{"compound": "Fe3OF5", "space_group": "Pm", "method": "r2SCAN+U shifted to the HSE06 gap", "refractive index at long wavelengths": 1.75, "electronic permittivity": 3.07, "refractive index at 589 nm": 1.83, "birefringence at long wavelengths": 0.137, "birefringence at 589 nm": 0.244, "onset of direct absorption at 1 per μm [eV]": 2.58}
{"compound": "HfTiMoAu", "space_group": "P4mm", "method": "DFT (r2SCAN)", "quadrupole coupling size (Ti) [MHz]": 9.81, "highest NQR line (Ti) [MHz]": 2.10, "field gradient Vzz (Mo) [×10²¹ V/m²]": 10.5, "field gradient's asymmetry (Mo)": 0.00, "quadrupole coupling size (Mo) [MHz]": 5.59, "highest NQR line (Mo) [MHz]": 1.68}